Computed values

Within rev-vdW-DF2, As in place of one Ti atom 5.1 Å below the Si/Ti-terminated Ti5Si3(0001) surface (As relaxes off the site) is found to have a signed vertical distance of As above the clean slab's top atoms of -4.10 Å, a Δr(As) relative to the lattice site of 1.70 Å, a d_min(As–Ti) of 2.46 Å, a d_min(As–Si) of 2.83 Å, an AIM atomic charge q_As of -1.11 e and a maximum relaxation distance of any host atom of 0.36 Å.